Simulation summary

- hydroxylated α-cristobalite SiO2(101) with 4.9 single silanols per nm², reaction O-Hf(C5H5)(NMe2)2* + H2S → O-Hf(C5H5)(NMe2)(SH)* + HNMe2 (co-reactant's ligand exchange; following O-H* + HfCp(NMe2)3 → O-Hf(C5H5)(NMe2)2* + HNMe2; the grafted Hf is bonded to one O of the surface), 1.63 nm² slab cell: RPBE//r2SCAN+rVV10 (remark: r2SCAN+rVV10 missed its lab check on barriers; a lower path may exist) activation barrier from the adsorbed state 0.74 eV, saddle-point energy relative to the separated reactants 0.75 eV, barrier for the back reaction of the adsorbed products 0.43 eV
- H-covered Si(001)-2×1 with unrebonded SB steps, reaction BH3(g) + H* → BH2* + H2(g) (exchange with a surface group; the two bonds swap partners) at a surface Si atom at a step's edge, 4.73 nm² cell: ωB97M-V//r2SCAN+rVV10 with a CCSD(T) cluster correction (remark: not checked against measurements; a higher saddle may lie on the way; the saddle covers only a later part of the step) activation barrier from the adsorbed state 0.80 eV, saddle-point energy relative to the separated reactants 0.19 eV, barrier for the back reaction of the adsorbed products 0.14 eV